{"formula": "TaC2H6TeCl5", "sg": "Cmc21", "xc": "r2SCAN+rVV10", "main component Vzz of the EFG tensor at Te [×10²¹ V/m²]": -54.8, "quadrupole asymmetry parameter for tellurium": 0.61}
{"formula": "La5Si2", "sg": "C2/c", "xc": "DFT-r2SCAN", "main component Vzz of the EFG tensor at Si [×10²¹ V/m²]": 1.80, "quadrupole asymmetry parameter for silicon": 0.42}
{"formula": "Rb4MgCdSn2", "sg": "C2/m", "xc": "DFT-r2SCAN", "main component Vzz of the EFG tensor at Rb [×10²¹ V/m²]": -2.39, "quadrupole asymmetry parameter for rubidium": 0.40, "modulus of the rubidium nuclear quadrupole coupling e²Qq/h [MHz]": 7.73, "highest zero-field quadrupole resonance frequency of the Rb nuclei [MHz]": 3.96, "main component Vzz of the EFG tensor at Mg [×10²¹ V/m²]": -4.09, "quadrupole asymmetry parameter for magnesium": 0.15}
{"formula": "C8H12Cl2O4", "sg": "P21/c", "xc": "r2SCAN+rVV10", "main component Vzz of the EFG tensor at Cl [×10²¹ V/m²]": 36.4, "quadrupole asymmetry parameter for chlorine": 0.01, "modulus of the chlorine nuclear quadrupole coupling e²Qq/h [MHz]": 71.9, "highest zero-field quadrupole resonance frequency of the Cl nuclei [MHz]": 35.9}